When ZnInGaTeS3 (#1) is calculated with r2SCAN+rVV10 shifted to the HSE06 gap, the calculated energy difference ΔE (absorption onset minus band gap) is 0.18 eV, the direct absorption edge (α = 10 μm⁻¹) is 3.32 eV, the absorption coefficient at 589 nm from direct transitions is 0.00 per μm and the ideal solar cell efficiency η (thickness L = 0.5 μm, direct absorption) is 10.7 %.
When KNaTe (Pnma) is calculated with r2SCAN+rVV10 shifted to the HSE06 gap, the direct absorption edge (α = 1 μm⁻¹) is 2.98 eV, the calculated energy difference ΔE (absorption onset minus band gap) is 0.09 eV, the direct absorption edge (α = 10 μm⁻¹) is 3.92 eV, the absorption coefficient at 589 nm from direct transitions is 0.00 per μm and the ideal solar cell efficiency η (thickness L = 0.5 μm, direct absorption) is 4.9 %.
When brownmillerite-type Sr2Co2O5 (#46) is calculated with r2SCAN+U, the Sr-site V_zz is -4.97 ×10²¹ V/m², the η of the EFG at Sr is 0.37, the magnitude of the Sr quadrupole coupling constant is 36.6 MHz and the highest ν_NQR(Sr) is 6.04 MHz.
When LaMgCu4Al2 (#166) is calculated with DFT-r2SCAN, the magnitude of the Mg quadrupole coupling constant is 4.68 MHz, the highest ν_NQR(Mg) is 1.40 MHz, the Al-site V_zz is 2.75 ×10²¹ V/m², the η of the EFG at Al is 0.00, the magnitude of the Al quadrupole coupling constant is 9.76 MHz and the highest ν_NQR(Al) is 2.93 MHz.